compound; case; functional; remark; result
adsorbate-free Cu(100) surface; ordered monolayer of the phosphonic acid C11H23O3P (R-PO(OH)2 → RPO3H* + ½ H2, R = undec-10-enyl), 4.51 molecules per nm², 2 per cell; BEEF-vdW on rev-vdW-DF2 geometries; not checked against measurements; "per-molecule reaction energy ΔE_r (from the uncoated surface and gaseous reactant, ΔE_r < 0 favorable) -1.93 eV; Φ_bare 4.73 eV"
bare GeO2(110) in the rutile structure; ordered monolayer of the phosphonic acid C4H11O3P (R-PO(OH)2 → RPO3H* + H*, R = butyl, H* on a surface anion), 4.2 molecules per nm², 3 per cell; optB88-vdW on rev-vdW-DF2 geometries; "not checked against measurements; sensitive to the slab's thickness; not every molecule is bonded to the surface; protons moved, so the layer isn't quite the equation's product"; per-molecule reaction energy ΔE_r (from the uncoated surface and gaseous reactant, ΔE_r < 0 favorable) -2.90 eV
adsorbate-free Ag(111) surface; ordered monolayer of the alkyne C8H6 (R-C≡CH → RCC* + ½ H2, R = phenyl), 3.47 molecules per nm², 1 per cell; BEEF-vdW on rev-vdW-DF2 geometries; not checked against measurements; "per-molecule reaction energy ΔE_r (from the uncoated surface and gaseous reactant, ΔE_r < 0 favorable) 0.06 eV; Φ_bare 4.63 eV"
bare rutile SnO2(110); ordered monolayer of the phosphonic acid C11H26NO3P (R-PO(OH)2 → RPO3H* + H*, R = 11-aminoundecyl, H* on a surface anion), 4.66 molecules per nm², 2 per cell; r2SCAN+rVV10 on rev-vdW-DF2 geometries; "not checked against measurements; sensitive to the slab's thickness; not every molecule is bonded to the surface; a proton has passed between the heads, so the equation gives their average form"; per-molecule reaction energy ΔE_r (from the uncoated surface and gaseous reactant, ΔE_r < 0 favorable) -3.85 eV
bare Ni(111); ordered monolayer of the thiol C18H38S (R-SH → RS* + ½ H2, R = octadecyl), 3.85 molecules per nm², 1 per cell; BEEF-vdW on rev-vdW-DF2 geometries; not checked against measurements; "per-molecule reaction energy ΔE_r (from the uncoated surface and gaseous reactant, ΔE_r < 0 favorable) -2.30 eV; Φ_bare 5.28 eV"
adsorbate-free MgO(100); ordered monolayer of the thiol C18H38S (R-SH → RS* + H*, R = octadecyl, H* on a surface anion), 3.79 molecules per nm², 1 per cell; optB88-vdW on rev-vdW-DF2 geometries; "not checked against measurements; protons moved, so the layer isn't quite the equation's product"; per-molecule reaction energy ΔE_r (from the uncoated surface and gaseous reactant, ΔE_r < 0 favorable) -2.63 eV
Si(111) surface whose outermost atoms are each bonded to one terminal H; ordered monolayer of the alkene C8H3F5 (Si-H* + R-CH=CH2 → Si-CH2CH2R*, R = pentafluorophenyl), 3.13 molecules per nm², 2 per cell; BEEF-vdW on rev-vdW-DF2 geometries; not checked against measurements; per-molecule reaction energy ΔE_r (from the uncoated surface and gaseous reactant, ΔE_r < 0 favorable) -1.54 eV
adsorbate-free Ir(111) surface; ordered monolayer of the carboxylic acid C12H24O2 (R-COOH → RCOO* + ½ H2, R = undecyl), 5.24 molecules per nm², 1 per cell; optB88-vdW on rev-vdW-DF2 geometries; "not checked against measurements; a thicker slab probably binds a little more strongly"; per-molecule reaction energy ΔE_r (from the uncoated surface and gaseous reactant, ΔE_r < 0 favorable) -2.01 eV